Computed values

r²SCAN run on AcTc2Ge2 (I4/mmm) finished: bulk modulus = 105 GPa
r²SCAN+rVV10 run on Cd2(C4H3O2N2)2(C2O4)·2H2O (P21/c) finished: bulk modulus = 30 GPa